First-principles data

DFT-PBEsol gives a 2D form of In<sub>6</sub>Ga<sub>2</sub>Se<sub>6</sub>TeS an energy of mixing from In3GaSe3S and In3GaSe3Te as such sheets of -0.871 meV/atom.